Calculated properties

ordered In$_{0.25}$Ga$_{0.75}$S [P3m1, #156]
functional: rVV10
effective mass of electrons: 0.14 m0

rock-salt LaP, -1.2% biaxial strain in the (001) plane
functional: RPBE
total energy per atom referenced to zero strain: 4.753 meV atom⁻¹
average in-plane stress (tensile positive): -2.239 GPa

ordered Mg$_{0.75}$Zn$_{0.25}$O [P4/mmm, #123]
functional: revPBE
remark: doubtful: it includes the strain energy of another functional's geometry
energy relative to the R-3m phase: -1.34 meV atom⁻¹

Ti$_2$CN [P4/mmm, #123]
functional: SevenNet-0 (machine-learned potential)
mean atomic volume: 9.9 Å³ per atom

ordered W$_{0.5}$Mo$_{0.5}$S$_2$ [P-6m2, #187], +3% biaxial strain in the (0001) plane
functional: PBE+D3(BJ)
unit cell dimension a: 3.245 Å
unit-cell parameter c: 11.98 Å
crystal density: 6.201 g cm⁻³
⟨d$_{NN}$⟩: 2.425 Å
shortest Mo–neighbor distance in the first coordination shell: 2.422 Å
maximum distance from Mo to its first-shell neighbors: 2.422 Å

LuAgSSe [I4$_1$md, #109]
functional: PET-MAD-S 1.6 (machine-learned potential)
c$_{44}$: 21.97 GPa
polycrystalline Poisson's ratio ν (Hill average): 0.330
isotropic aggregate V$_P$: 3.936 km/s
transverse wave speed c$_T$ in a polycrystalline solid: 1.984 km/s
θ$_D$ from the mean sound velocity: 235.8 K

PtCo$_7$Ge$_7$Si [Cm, #8], -3% biaxial strain in the (010) plane
functional: GGA-PBEsol
total energy per atom referenced to zero strain: 12.32 meV atom⁻¹
average in-plane stress (tensile positive): -4.263 GPa

Ti$_4$Hf$_4$CN$_7$ [Amm2, #38], at 10 GPa
functional: GGA-PBEsol
maximum distance from Hf to its first-shell neighbors: 2.223 Å
ΔV/V$_0$: -3.258 %

Cd3Mg3SSe5 [P3m1]
functional: PBE+D3
ΔH$_f$: -0.96 eV atom⁻¹

Th$_5$Sb$_3$ [P6$_3$/mcm, #193], at 2 GPa
functional: PET-MAD-S 1.6 (machine-learned potential)
mean atomic volume: 29.5 Å³ per atom

Al4PAs3 [Amm2]
functional: GW (G₀W₀@PBEsol)
calculated band gap: 1.90 eV

ordered W$_{0.5}$Mo$_{1.5}$N [Cm, #8], -4.5% biaxial strain in the (001) plane
functional: PW91
density of states within about 0.4 eV of the Fermi energy: 0.517 states/eV per atom